At the HSE06-D3(BJ)//r2SCAN+rVV10 level, gaseous GaF2Cl (remark: only r2SCAN+rVV10 has a lab check's verdict) shows an energy of dimerization per dimer, negative for a bound dimer of -1.64 eV. At the HSE06-D3(BJ)//r2SCAN+rVV10 level, gaseous In(NMe2)3 (remark: only r2SCAN+rVV10 has a lab check's verdict) shows an energy of dimerization per dimer, negative for a bound dimer of -2.04 eV. According to ωB97M-V//r2SCAN+rVV10, gaseous Al(OCH3)3 (remark: only r2SCAN+rVV10 has a lab check's verdict) has an energy of dimerization per dimer, negative for a bound dimer of -2.81 eV.